Calculated properties

| compound | symmetry | case | theory | remark | change in net magnetic moment per vacancy [μ_B] |
|---|---|---|---|---|---|
| Ho2Ru3Ga9 | No. 63 | neutral vacant Ga site (VGa) | r²SCAN | 4f moments left out | 0.00 |
| Tb2PbTe | No. 141 | neutral vacant Te site (VTe) | r2SCANh | 4f moments left out | 0.00 |
| Ag4SnSe5 | No. 87 | neutral vacant Ag site (VAg) | r2SCAN+rVV10 | - | 0.00 |
| alpha-GaGeTe | - | neutral vacant Te site (VTe) | r2SCAN+D4 | - | 0.00 |